Calculated properties

At the r²SCAN level, InAl11O17 (P63/mmc) shows a rigidity modulus of 84.5 GPa, a Young's modulus E of 217 GPa, a Poisson's ratio (μ) of 0.29, a ρ of 3.66 g/cc, a bulk modulus −V(∂P/∂V) of 169 GPa and a universal anisotropy index A^U of 0.73.
According to r²SCAN, Zr4IrAu (F-43m, #216) has a total spin mag. moment incl. SO coupling of 0.50 μB per formula unit.
According to r²SCAN shifted to the HSE06 gap, CaGeIrO6 (P-31c, #163) has a real part of the refractive index at 589 nm with the electric field perpendicular to c of 3.62 and a RI at 589 nm (along c) of 2.46.
According to r²SCAN, Cu2NiO2 (C2/c, #15) has a ΔE to next VB (same spin) of 0.03 eV.
According to r²SCAN+U+rVV10 shifted to the HSE06 gap, K3MnIn3Br8 (R-3m, #166) has a real part of the refractive index at 589 nm with the electric field perpendicular to c of 1.98 and a RI at 589 nm (along c) of 1.93.
According to r²SCAN, MnPd3Pt12 (P4/mmm) has a manganese 3d occupation number per atom of 5.5, a manganese 3d band centre (filled states only, Fermi level at zero) of -2.82 eV, a palladium 4d occupation number per atom of 9.2, a palladium 4d band centre (filled states only, Fermi level at zero) of -2.82 eV, a platinum 5d occupation number per atom of 8.9 and a platinum 5d band centre (filled states only, Fermi level at zero) of -3.34 eV.
According to r²SCAN+rVV10, RaGdCl5 (C2/c, #15) has a 300 K effective density of valence-band states N_V of 2.9e+19 cm⁻³, a ΔE to next VB (same spin) of 0.28 eV and an energy separation between the spin-up and spin-down valence-band maxima of 0.05 eV.
According to r²SCAN shifted to the HSE06 gap, LaFeN3 (C2/m, #12) has a calculated excess of the optical onset over the energy gap of 0.06 eV, an optical absorption edge at 10 μm⁻¹ (direct transitions only) of 2.08 eV, a direct optical absorption coefficient α at λ = 589 nm of 11 per μm and a η_max of an ideal 0.5 μm thick solar cell (direct transitions only) of 26.1 %.